Calculated properties

When a neutral Si vacancy (8-fold site) in C49 titanium disilicide [No. 63] (30-atom cell) is calculated with r²SCAN, the average nearest-neighbor outward relaxation at the defect site is -0.016 Å and the largest displacement magnitude among host-lattice atoms is 0.087 Å.
When CdIn4Sb4S [No. 160] is calculated with r²SCAN, the formation energy per atom is -0.3 eV atom⁻¹.